Simulation summary

- fcc Fe (Fm-3m, No. 225), substitutional Pt, site fraction 1/27: HSE06 density of states within about 0.4 eV of the Fermi level 0.535 states/eV per atom, spin polarisation near the Fermi level -58.30 %, net spin moment of the cell 78.67 μB, largest spin moment on one atom 3.161 μB
- intermetallic Mg2Rh (I4/mmm, No. 139), neutral Mg monovacancy, 27-atom simulation cell: TPSS density of states within about 0.4 eV of the Fermi level 0.377 states/eV per atom
- YPtGa4 (P21/m), neutral Ga vacancy (6-fold site), 24-atom cell: HSE06 density of states within about 0.4 eV of the Fermi level 0.253 states/eV per atom
- platinum vanadium telluride (PtV2Te6), Cl on the Te site (next to 1 Pt and 2 V) in a sheet, site fraction 1/18: HSE06 density of states within about 0.4 eV of the Fermi level 0.251 states/eV per atom, spin polarisation near the Fermi level 6.74 %, net spin moment of the cell 10.01 μB, largest spin moment on one atom 2.015 μB